Computed values

formula & space group & theory & result \\
\hline
barium hexafluoropalladate (BaPdF$_{6}$) & #166 & DFT (r2SCAN) & magnetization M 0.00 μB/atom \\
Zr$_{3}$Ba$_{2}$Ra$_{3}$O$_{11}$ & #99 & DFT (r2SCAN) & formation enthalpy -3.38 eV atom⁻¹ \\